First-principles data

Within HSE06+D3, C2H6Cd in P21/c (at 0.5 GPa) is found to have a calculated min. direct gap of 4.972 eV.

Within r²SCAN, tetragonal PbSn2ZnTe4 in P4mm, tetragonal is found to have a N(E) within ~0.2 eV of E_F of 0.134 states/eV per atom.

NaPdAu3C6N6 in P312 was studied in r²SCAN, where its E_f equals 0.3 eV/atom.

Within r²SCAN, tetragonal TiPtGe in P4/nmm, tetragonal (biaxially strained by +0.75% in the (001) plane) is found to have a N(E) within ~0.2 eV of E_F of 0.290 states/eV per atom, a strain energy of 1.203 meV per atom and a mean biaxial stress (tension positive) of 1.534 GPa.

Ba4Pd4Li3CuZn4 in R3m was studied in PBEsol, where its N(E) within ~0.4 eV of E_F equals 0.518 states/eV per atom, its VRH shear modulus G equals 16.04 GPa, its E_VRH equals 42.80 GPa, its C11 equals 83.99 GPa, its C12 equals 44.60 GPa and its C13 equals 21.27 GPa.

Within r²SCAN, monoclinic GaBr2I in C2/m, monoclinic (4 GPa) (remark: doubtful) is found to have a directional harmonic mean hole mass ⟨1/m_h*⟩⁻¹ of 1.274 m_0.

Within MACE-MPA-0 (machine-learned potential), ScPdLiAl in F-43m (on the lattice of ScNiLiAl) is found to have a speed of sound (longitudinal, polycrystalline) of 6.186 km s⁻¹, a speed of sound (shear waves, polycrystal) of 3.273 km s⁻¹ and a θ_D^el of 443.4 K.

cubic Sc4C3 in I-43d, cubic (biaxially strained by -0.8% in the (110) plane) was studied in r²SCAN, where its V/N equals 13 Å³ per atom.

monoclinic Ti3Te4 in C2/m, monoclinic (using the Ga3Te4 cell parameters) was studied in PBEsol, where its average nearest-neighbor distance ⟨d_NN⟩ equals 2.734 angstrom and its average first-shell bond length around the Ti site equals 2.869 angstrom.

Within RPA@PBEsol, L12 Fe3Pt (remark: doubtful: it includes the strain energy of another functional's geometry) is found to have an E_f of -0.2 eV/atom.

Within PBEsol, rhombohedral SrTiH4 in R-3m, rhombohedral is found to have a compression modulus of 74 GPa.

Within MACE-MPA-0 (machine-learned potential), monoclinic Sc2CoGaGe in C2/m, monoclinic (-3% [100] uniaxial strain) is found to have a strain energy of 5.786 meV per atom and a stress along the uniaxial loading direction (positive for tension) of -3.724 GPa.

Within LDA, monoclinic C4H2N4S4 in C2/c, monoclinic (remark: doubtful) is found to have an electron effective mass m* of 2.66 m_0.

tetragonal CsRbBa2P2 in P-4m2, tetragonal was studied in PBEsol, where its θ_D^el equals 135.8 K.

Ni5Al6 in Immm was studied in BEEF-vdW, where its E_f equals -0.6 eV/atom.

monoclinic Hf3V4N7 in C2/m, monoclinic was studied in r²SCAN+SOC (remark: doubtful: it includes the strain energy of another functional's geometry), where its E_f equals -1.5 eV/atom.

Within MACE-MPA-0 (machine-learned potential), rhombohedral SnB2MoO6 in R-3, rhombohedral is found to have a compression modulus of 83 GPa.

Within rVV10, rhombohedral Sb2SSe2 in R3m, rhombohedral (remark: doubtful: the gap is so narrow that the bands may be inverted) is found to have an electron effective mass m* of 0.34 m_0.

Within HSE12s, monoclinic AlIn5P4Sb2 in Cm, monoclinic is found to have a calculated E_g of 0.6 eV.

Within PBEsol, monoclinic Ca2GeS4 in P2_1/m, monoclinic is found to have a V/N of 22 Å³ per atom.

Within r²SCAN, monoclinic Ti4Co2AgIn4 in P2/m, monoclinic (biaxially strained by -2.4% in the (001) plane) (remark: doubtful: the average over energy may be far from the value at the Fermi level itself, and can even change the other way) is found to have a N(E) within ~0.4 eV of E_F of 0.658 states/eV per atom.

Within revTPSS, cubic Y2CdS4 in Fd-3m, cubic (using the Sc2CdS4 cell parameters) is found to have an electron effective mass m* of 0.23 m_0.

CaAuAs in P-6m2 was studied in PBEsol, where its E_f equals -0.8 eV/atom.

Within r²SCAN, monoclinic La2CoSiGe in Cm, monoclinic (-1.6% [100] uniaxial strain) is found to have a N(E) within ~0.2 eV of E_F of 0.746 states/eV per atom.

Within SevenNet-0 (machine-learned potential), CsUAuTe3 in Cmcm (+1.2% biaxial strain in the (010) plane) is found to have a strain energy of 1.143 meV per atom and a mean biaxial stress (tension positive) of 0.404 GPa.

Within WC, cubic Ca6HfS8 in Fm-3m, cubic (+1.5% [111] uniaxial strain) is found to have an electron effective mass m* of 0.53 m_0.

tetragonal B4P3Bi in I-42m, tetragonal was studied in SOGGA11 (remark: doubtful), where its total (electronic + ionic) dielectric constant equals 13.

triclinic C10H14O4Pt in P-1, triclinic (3 GPa) was studied in HSE06 (remark: doubtful), where its directional harmonic mean hole mass ⟨1/m_h*⟩⁻¹ equals 1.356 m_0.

Within BEEF-vdW, cubic UNi4Al in F-43m, cubic is found to have a calculated E_g of 0.0 eV.

hexagonal UAuGa in P6_3/mmc, hexagonal was studied in PBEsol, where its lowest zone-centre optic mode frequency (negative when imaginary) equals 76.12 cm^-1.

rhombohedral MgSnBr6 in R-3, rhombohedral was studied in HSE06, where its calculated min. direct gap equals 2.300 eV, its VRH shear modulus G equals 14.78 GPa, its E_VRH equals 36.19 GPa, its C11 equals 35.52 GPa, its C12 equals 7.77 GPa and its C13 equals 16.36 GPa.

Within r²SCAN+rVV10, monoclinic cobalt digermanide in C2/m, monoclinic (+3% (001) biaxial strain, out-of-plane dimension fixed) is found to have a calculated E_g of 0.0 eV. When unstrained CoGe2 (phase not stated) is measured, the band gap is 0 eV (metallic, no gap).